CsRh3O6 (C2/m, no. 12) by r²SCAN → shear modulus 25 GPa, elastic modulus (E) 67 GPa
Mo3Ge5 (P-4n2, no. 118) by r²SCAN → shear modulus 87 GPa, elastic modulus (E) 222 GPa
CsHf9In2Bi3 (P-3m1, no. 164) by r2SCAN+rVV10 → shear modulus 16 GPa, elastic modulus (E) 43 GPa
Al4SiC4 (Pmmn, no. 59) by LDA → shear modulus 126 GPa, elastic modulus (E) 307 GPa
BeAl2C2 (P63/mmc) by r²SCAN → shear modulus 149 GPa, elastic modulus (E) 350 GPa
Sc3CrO6 (R-3, no. 148) by r²SCAN → shear modulus 87 GPa, elastic modulus (E) 226 GPa
PtTl6Se2 (R-3, no. 148) by r2SCAN+rVV10 → shear modulus 10 GPa, elastic modulus (E) 28 GPa
Ba10CuB5N12 (I-42m, no. 121) by r²SCAN → shear modulus 32 GPa, elastic modulus (E) 83 GPa
Mg6V2O9 (R-3) by r²SCAN → shear modulus 119 GPa, elastic modulus (E) 285 GPa
Zn2PtO4 (Cm, no. 8) by r²SCAN → shear modulus 58 GPa, elastic modulus (E) 157 GPa
chalcopyrite lithium gallium ditelluride by r²SCAN → shear modulus 15 GPa, elastic modulus (E) 37 GPa
Y2Mg7OsAu8Sn9 (Imm2, no. 44) by GGA-PBEsol → shear modulus 29 GPa, elastic modulus (E) 78 GPa
Ta3ZnSi5 (C2) by LDA → shear modulus 135 GPa, elastic modulus (E) 329 GPa
CsK3Si2As4 (C2/m, no. 12) by r2SCAN+rVV10 → shear modulus 9 GPa, elastic modulus (E) 25 GPa
LiCuZnAl (F-43m, no. 216) by r²SCAN → shear modulus 57.4 GPa, elastic modulus (E) 143 GPa
AgMg2InS4 (Pmn21, no. 31) by r²SCAN → shear modulus 18 GPa, elastic modulus (E) 48 GPa
NiCoRh4O8 (F-43m, no. 216) by r²SCAN → shear modulus 53 GPa, elastic modulus (E) 147 GPa
tantalum mononitride (Amm2, no. 38) by r²SCAN → shear modulus 218 GPa, elastic modulus (E) 538 GPa [experiment: TaN (ε, P-62m): Young's modulus = 575.65 GPa (293 K)]
Sc6Ni14PtSi7 (R3m) by r²SCAN → shear modulus 84 GPa, elastic modulus (E) 216 GPa
Ni6Mo2Sb2O17 (R32) by r2SCAN+U+rVV10 → shear modulus 48 GPa, elastic modulus (E) 120 GPa
K2Ba2O3 (R-3m, no. 166) by r2SCAN+rVV10 → shear modulus 24 GPa, elastic modulus (E) 62 GPa
NdNiSi2 (Cmcm, no. 63) by r²SCAN → shear modulus 74 GPa, elastic modulus (E) 184 GPa
Rb4Y2CdHfO8 (Cmce, no. 64) by r2SCAN+rVV10 → shear modulus 50 GPa, elastic modulus (E) 127 GPa
FeGa(AsO4)2 (P3221, no. 154) by r2SCAN+U → shear modulus 18 GPa, elastic modulus (E) 46 GPa